First-principles data

[RPBE on rescaled r²SCAN geometries] PtAl₂ (#225), free-standing 1.15 nm diameter [100] nanowire, wire stoichiometry Al₂₄Pt₁₂, 36 atoms in the 1D unit cell (remark: not checked against measurements; partly reconstructed from the ideal cut): energy ΔE above the bulk crystalline phase (T = 0 K) = 0.508 eV/atom, energy relative to bulk, normalised to the nominal surface area (T = 0 K) = 1.34 J/m²